{"formula": "Bi4Ag2Sr3", "sg": "C2/m", "xc": "r2SCAN+rVV10", "single-crystal elastic constant C46 [GPa]": 7.8}
{"formula": "SrRh2Sn2", "sg": "I4/mmm", "xc": "r2SCAN", "single-crystal elastic constant C11 [GPa]": 133, "single-crystal elastic constant C12 [GPa]": 66.5, "single-crystal elastic constant C13 [GPa]": 59.3, "single-crystal elastic constant C33 [GPa]": 112, "single-crystal elastic constant C44 [GPa]": 40.3, "single-crystal elastic constant C66 [GPa]": 52.7}
{"formula": "Ru2LaAs2", "sg": "I4/mmm", "xc": "r2SCAN", "single-crystal elastic constant C11 [GPa]": 243, "single-crystal elastic constant C12 [GPa]": 101, "single-crystal elastic constant C13 [GPa]": 80.0, "single-crystal elastic constant C33 [GPa]": 101, "single-crystal elastic constant C44 [GPa]": 47.8, "single-crystal elastic constant C66 [GPa]": 105}
{"formula": "Ga2Pd4Ca3", "sg": "C2/m", "xc": "r2SCAN", "single-crystal elastic constant C46 [GPa]": 7.6}